ZnIr2Sn2 [No. 164] by r²SCAN => ab-plane electron-phonon resistivity at 300 K 13.15 μΩ-cm, ρph(300 K) along c 28.74 μΩ-cm, total EPC strength λ 0.430, electronic mean free path ℓ at 300 K 8.587 nm
KrCl2 [No. 136] by rVV10 (remark: without LO-TO splitting) => top zone-centre optical mode 483 cm⁻¹
Al5As4Sb [No. 160] by LDA => electron effective mass m* 0.36 mₑ
Hf2Ge [No. 140], uniaxially strained by -0.5% along [110] by r²SCAN => volume 19.1 A^3/atom
NiPt3Al8 [No. 221] by MS-B86bl => theoretical E_gap 0.00 eV
Mg3HgZn2Te6 [No. 156] by HSE06 => theoretical E_gap 1.52 eV
TiAu2 [No. 10] by PET-OMat-S (machine-learned potential) => maximum phonon frequency at Γ (simulation cell) 215.7 cm⁻¹
WTi3N4 [No. 35] by PET-OMat-S (machine-learned potential) => formation energy per atom -1.34 eV per atom